First-principles data

3C-SiC (F-43m) containing 3.0×10²¹ cm⁻³ of substitutional Zn_C (6.25% of the C sublattice), non-SOC calculation, ordered array of neutral impurities, host at its undoped r2SCAN lattice constants / TASK on r2SCAN geometries (remark: not checked against measurements; the valence band edge is ill-defined) / calculated mean energy of the minority-spin in-gap impurity band above the valence band maximum: 1.70 eV / calculated minority-spin in-gap impurity band minimum (energy above the VBM): 1.51 eV / calculated energy from the top of the valence band to the top of the minority-spin impurity band within the bandgap: 2.17 eV / percentage occupancy of the spin-down (minority) impurity band in the gap: 84 % / percentage zinc character of the dopant-induced in-gap band in the minority spin channel: 29 % / contribution of the atoms neighboring Zn to the minority-spin in-gap impurity band: 30 %
Sn-substituted InP (F-43m, 1.56% Sn occupancy on the P site, 3.1×10²⁰ cm⁻³), regular array of uncharged dopant atoms, r2SCAN+rVV10-optimized cell of the undoped host, spin-orbit effects omitted / r²SCAN (remark: not checked against measurements; its carriers are neither clearly free nor bound; the valence band edge is ill-defined) / calculated mean energy of the minority-spin in-gap impurity band above the valence band maximum: 0.19 eV / calculated minority-spin in-gap impurity band minimum (energy above the VBM): 0.06 eV / calculated energy from the top of the valence band to the top of the minority-spin impurity band within the bandgap: 0.30 eV / percentage occupancy of the spin-down (minority) impurity band in the gap: 62 % / percentage tin character of the dopant-induced in-gap band in the minority spin channel: 22 % / contribution of the atoms neighboring Sn to the minority-spin in-gap impurity band: 18 %
InAlP<sub>2</sub> (P-4m2) with 6.25% of the P sites occupied by Ge (1.4×10²¹ cm⁻³), ordered alloy, neutral dopants in a periodic supercell, undoped r2SCAN lattice parameters, without SOC / TASK on r2SCAN geometries (remark: not checked against measurements; its carriers are neither clearly free nor bound; the valence band edge is ill-defined) / calculated mean energy of the minority-spin in-gap impurity band above the valence band maximum: 0.35 eV / calculated minority-spin in-gap impurity band minimum (energy above the VBM): 0.18 eV / calculated energy from the top of the valence band to the top of the minority-spin impurity band within the bandgap: 0.68 eV / percentage occupancy of the spin-down (minority) impurity band in the gap: 9 % / percentage germanium character of the dopant-induced in-gap band in the minority spin channel: 27 % / contribution of the atoms neighboring Ge to the minority-spin in-gap impurity band: 24 %